Calculated properties

[DD-PBE0 on HSE06 geometries] monoclinic HfO2, Ta(Hf)-Al(Hf) pair, charge -1, spin 1/2, about C1 symmetry, nucleus: Hf with 7 O at 2.03 to 2.25 Å, 3.38 Å from the atom with the most spin: ∫(ρ↑ − ρ↓) dV over the atom's Voronoi cell = 0.006 electrons
[DFT-HSE06] hafnon (HfSiO4), Co(Hf) defect, charge -3, spin 1, about C2v symmetry, nucleus: Co with 6 O at 2.15 to 2.28 Å, part of the defect and with the most spin: ∫(ρ↑ − ρ↓) dV over the atom's Voronoi cell = 1.956 electrons, integrated s spin density inside the atomic PAW sphere = 0.004 electrons, net p-electron spin within the atom's projector augmented-wave sphere = 0.005 electrons, integrated d spin density inside the atomic PAW sphere = 1.947 electrons
[r²SCAN on HSE06 geometries] 4H-SiC [P63mc], Si on C's site next to vanadium (V, which isn't a vacancy) on Si's site, 4H polytype, charge +2, spin 1/2, on the hexagonal site of C and the hexagonal site of Si, about Cs symmetry, nucleus: C with 4 Si at 1.86 to 1.89 Å, 4.03 Å from the atom with the most spin: ∫(ρ↑ − ρ↓) dV over the atom's Voronoi cell = 0.008 electrons
[PBEsol on HSE06 geometries] monoclinic ZrO2 [P21/c], Nb on Zr's site next to Sc on Zr's site, charge -1, spin 1/2, about C1 symmetry, nucleus: Zr with 7 O at 2.04 to 2.29 Å, 3.41 Å from the atom with the most spin: ∫(ρ↑ − ρ↓) dV over the atom's Voronoi cell = 0.017 electrons
[PBEsol on HSE06 geometries] sinoite (Si2N2O), Sc(Si) defect, charge +1, spin 1, about C1 symmetry, nucleus: Si with 1 O at 1.61 Å and 3 N at 1.70 to 1.73 Å, 3.36 Å from the atom with the most spin: ∫(ρ↑ − ρ↓) dV over the atom's Voronoi cell = 0.000 electrons
[DFT-HSE06] alpha-quartz SiO2, S(O)-Al(Si) pair, charge 0, spin 1/2, about C1 symmetry, nucleus: Si with 3 O at 1.59 to 1.60 Å and 1 S at 2.12 Å, 2.12 Å from the atom with the most spin: ∫(ρ↑ − ρ↓) dV over the atom's Voronoi cell = 0.007 electrons, integrated s spin density inside the atomic PAW sphere = -0.003 electrons, net p-electron spin within the atom's projector augmented-wave sphere = -0.005 electrons, integrated d spin density inside the atomic PAW sphere = 0.001 electrons
[DFT-HSE06] hexagonal La2O3, Ge(La)-F(O) pair, charge +1, spin 1/2, on the O site with 6 La at a mean 2.73 Å, about Cs symmetry, nucleus: La with 7 O at 2.34 to 2.70 Å, 3.48 Å from the atom with the most spin (remark: this charge is never the stable one): ∫(ρ↑ − ρ↓) dV over the atom's Voronoi cell = 0.004 electrons, integrated d spin density inside the atomic PAW sphere = 0.002 electrons, atomic f spin population ρf (PAW sphere) = 0.001 electrons
[PBEsol on HSE06 geometries] HfZrO4 [Pc], Ta on Hf's site next to Y on Zr's site, polar orthorhombic phase, Hf and Zr in alternate (001) planes, charge -1, spin 1/2, about C1 symmetry, nucleus: Zr with 7 O at 2.05 to 2.25 Å, 3.46 Å from the atom with the most spin: ∫(ρ↑ − ρ↓) dV over the atom's Voronoi cell = 0.024 electrons